Simulation summary

When RhF3 (rhodium trifluoride) (#62) is calculated with r2SCAN meta-GGA, the avg. Bader vol. (Rh) is 11.8 Å³ and the avg. Bader vol. (F) is 12.2 Å³. We ran r2SCAN meta-GGA on RhPtSb (#216) and found that its avg. Bader vol. (Rh) is 18.3 Å³, its avg. Bader vol. (Pt) is 21.7 Å³ and its avg. Bader vol. (Sb) is 16.0 Å³. When Cu2Cr3NbS8 (#53) is calculated with r2SCAN meta-GGA, the avg. Bader vol. (Cu) is 13.4 Å³, the avg. Bader vol. (Cr) is 9.7 Å³, the avg. Bader vol. (Nb) is 11.9 Å³ and the avg. Bader vol. (S) is 22.2 Å³. We ran r2SCAN meta-GGA on Ta2GaC (#166) and found that its avg. Bader vol. (Ta) is 13.7 Å³, its avg. Bader vol. (Ga) is 19.2 Å³ and its avg. Bader vol. (C) is 10.9 Å³. We ran r2SCAN meta-GGA on CsNO2 (cesium nitrite) (#152) and found that its avg. Bader vol. (Cs) is 35.8 Å³, its avg. Bader vol. (N) is 12.1 Å³ and its avg. Bader vol. (O) is 16.2 Å³. We ran r2SCAN meta-GGA on Mg5CrSe6 (#12) and found that its avg. Bader vol. (Mg) is 6.1 Å³, its avg. Bader vol. (Cr) is 12.5 Å³ and its avg. Bader vol. (Se) is 33.5 Å³. When Li2MnSnBr6 (R3) is calculated with r2SCAN+U+rVV10, the avg. Bader vol. (Li) is 3.9 Å³, the avg. Bader vol. (Mn) is 12.5 Å³, the avg. Bader vol. (Sn) is 23.4 Å³ and the avg. Bader vol. (Br) is 36.5 Å³. When Ba2AgAu3Sb4 (#115) is calculated with r2SCAN+rVV10, the avg. Bader vol. (Ba) is 27.1 Å³, the avg. Bader vol. (Ag) is 21.7 Å³, the avg. Bader vol. (Au) is 26.4 Å³ and the avg. Bader vol. (Sb) is 27.4 Å³. We ran r2SCAN meta-GGA on Nb2Mn3Ni (P63/mmc) and found that its avg. Bader vol. (Nb) is 15.9 Å³, its avg. Bader vol. (Mn) is 13.0 Å³ and its avg. Bader vol. (Ni) is 14.5 Å³. We ran r2SCAN meta-GGA on AgCrZrSe4 (#74) and found that its avg. Bader vol. (Ag) is 23.0 Å³, its avg. Bader vol. (Cr) is 11.2 Å³, its avg. Bader vol. (Zr) is 13.6 Å³ and its avg. Bader vol. (Se) is 29.6 Å³. We ran r2SCAN meta-GGA on Pd12SnBi3 (#123) and found that its avg. Bader vol. (Pd) is 16.6 Å³, its avg. Bader vol. (Sn) is 15.7 Å³ and its avg. Bader vol. (Bi) is 18.9 Å³. We ran r2SCAN meta-GGA on LaCoRh2B (#123) and found that its avg. Bader vol. (La) is 18.2 Å³, its avg. Bader vol. (Co) is 13.1 Å³, its avg. Bader vol. (Rh) is 17.6 Å³ and its avg. Bader vol. (B) is 7.9 Å³. When Cs2TlCd2Cl7 (I4/mmm) is calculated with r2SCAN+rVV10, the avg. Bader vol. (Cs) is 38.0 Å³, the avg. Bader vol. (Tl) is 32.6 Å³, the avg. Bader vol. (Cd) is 15.2 Å³ and the avg. Bader vol. (Cl) is 30.8 Å³. When Na2CO3 (C2/m) is calculated with r2SCAN meta-GGA, the avg. Bader vol. (Na) is 8.2 Å³, the avg. Bader vol. (C) is 3.3 Å³ and the avg. Bader vol. (O) is 15.9 Å³. We ran r2SCAN meta-GGA on NbFeB3 (#63) and found that its avg. Bader vol. (Nb) is 10.9 Å³, its avg. Bader vol. (Fe) is 9.5 Å³ and its avg. Bader vol. (B) is 7.9 Å³. When Ti2NbAu (P4/mmm) is calculated with r2SCAN meta-GGA, the avg. Bader vol. (Ti) is 11.6 Å³, the avg. Bader vol. (Nb) is 20.5 Å³ and the avg. Bader vol. (Au) is 24.3 Å³.